First-principles data

formula	case	method	remark	ΔγGB (specific resistance change from the clean GB) [fΩ m²]	specific resistance [fΩ m²]	mean electron reflection probability [%]	Landauer G/A [×10¹⁵ S/m²]
Ta impurity in a Σ5(001) twist boundary of FCC Ir	sitting substitutionally on Ir positions, solute excess counted as 2.71 solute atoms per nm²	r²SCAN + Landauer transport	this method missed its lab check on pure metals' clean boundaries; may not be converged	0.156	0.760	60.6	0.7977
Si solute at the bcc W Σ3 (110) twist boundary	sitting substitutionally on W positions, solute excess counted as 1.17 solute atoms per nm²	r²SCAN + Landauer transport	this method missed its lab check on pure metals' clean boundaries; the functionals differ widely on the added resistance; may not be converged	0.1	1.61	56.4	0.3502